Simulation summary

At the r²SCAN with semicore states level, an O atom (bonded to 2 In, 1 Ga and 1 Zn at 1.86 to 2.49 Å) in amorphous InGaZnO4 with a low mass density of 5.53 g cm⁻³ (quenched structure 1, no defects) (remark: such values missed their lab check; a learned potential made the glass) shows a NQCC C_Q for ¹⁷O of 3.67 MHz.